Calculated properties

Pd6Cu2B (Fm-3m), +1% biaxial strain in the (001) plane by r²SCAN => calculated density 10.29 g cm⁻³, mean NN distance 2.203 Å, minimum first-shell distance around Cu 2.798 Å, longest Cu–neighbour distance in the first coordination sphere 2.833 Å, lattice strain perpendicular to the (001) planes -1.455 %